First-principles data

According to DFT-r2SCAN, Cu on Si's site at the C core of the 90° Shockley partial in CSi (space group F-43m, no. 216) (Burgers vector 1/6⟨112⟩, line along ⟨110⟩, glide plane (111), core structure: glide set, with the double-period reconstruction, one defect per 12.3 Å of line) has a distance from Cu to its nearest atom (at the core, charge 0) of 1.93 Å, a Löwdin charge of Cu (at the core, charge 0) of 1.01 e, a Hirshfeld moment of Cu (at the core, charge 0) of 0.06 μB, a distance of its best site from the core's centre (charge 0) of 0.9 Å and an excess Voronoi volume of its best site in the clean core (charge 0) of 5.1 %.
According to DFT-r2SCAN, interstitial Cu at the Te core of the Frank partial of interstitial type in cadmium telluride CdTe (space group F-43m, no. 216) (b = 1/3⟨111⟩, ξ = ⟨110⟩, SF plane (111), best core geometry from the search, supercell length 18.5 Å per defect along the line) has a distance from Cu to its nearest atom (at the core, charge +1) of 2.43 Å, a Löwdin charge of Cu (at the core, charge +1) of 0.41 e, a distance of its best site from the core's centre (charge +1) of 3.1 Å and an excess Voronoi volume of its best site in the clean core (charge +1) of -0.9 %.
At the DFT-r2SCAN level, interstitial Cu at the Al core of the 90° Shockley partial in aluminum arsenide AlAs (space group F-43m, no. 216) (Burgers vector 1/6⟨112⟩, line along ⟨110⟩, glide plane (111), core structure: glide set, with the double-period reconstruction, one defect per 16.1 Å of line) shows a distance from Cu to its nearest atom (in the bulk, charge +1) of 2.49 Å and a Löwdin charge of Cu (in the bulk, charge +1) of 0.83 e.